DFT results

When ZnCsPS₄ [I222] is calculated with r2SCAN+rVV10, the heat of formation is -0.85 eV/atom.
When Li6MgBr6Cl2 [Imm2] is calculated with r2SCAN meta-GGA, the theoretical density is 3.23 g/cm3, the ΔE vs. competing phases is 10 meV/atom and the cohesive energy per atom is 3.27 eV/atom.
When TaAlO₄ [P2/c] is calculated with r2SCAN meta-GGA, the heat of formation is -3.20 eV/atom.
When MgSe₂O₅ [Pbcn] is calculated with HSE06 hybrid DFT, the theoretical lowest direct bandgap is 4.48 eV, the theoretical density is 4.04 g/cm3 and the ΔE vs. competing phases is -26 meV/atom.